{"formula": "melt-quenched amorphous InGaZnO4 (quench rate 270 K/ps)", "case": "In atom (with a share of the trapped electrons; neighbours O at 2.12, 2.15, 2.26 and 2.54 Å; nearest metal Zn at 2.72 Å; 1.92 Å from the defect) at an O vacancy (charge 0; the missing O was bonded to 2 In and 1 Zn; nearest metals Zn at 1.7 Å, In at 1.9 Å, In at 2.4 Å, Zn at 2.9 Å and Zn at 3.1 Å)", "xc": "r2SCAN", "remark": "a learned potential made the glass", "n_s(defect) − n_s(no defect) within the same atom's sphere": 0.16}